Calculated properties

| Compound | System | Functional | Remark | ¹⁷O NMR quadrupolar coupling parameter C_Q [MHz] |
|---|---|---|---|---|
| amorphous InGaZnO₄ | O atom (bonded to 2 In and 2 Zn; 3.12 Å from the defect) at an O vacancy holding two H (charge +2; as one H on metal and a hydroxyl; the missing O was bonded to 3 In and 1 Zn; nearest metals In at 2.0 Å, In at 2.3 Å, In at 2.4 Å, Zn at 2.4 Å and Zn at 3.0 Å) | HSE06 on r2SCAN geometries | such values missed their lab check; a learned potential made the glass | 4.28 |